First-principles data

* ordered Si0.5Ge0.25Sn0.25 (P2/m), (010) biaxial strain, ε = +0.5%: DFT (r2SCAN) a 7.104 Å, unit-cell parameter b 4.062 Å, c lattice constant 7.145 Å, theoretical density 4.229 g cm⁻³, average nearest-neighbor distance 2.465 Å, shortest Ge nearest-neighbour distance 2.427 Å